Simulation summary

Co2NiCu3 (P3m1)
functional: SevenNet-0 (machine-learned potential)
incompressibility: 161 GPa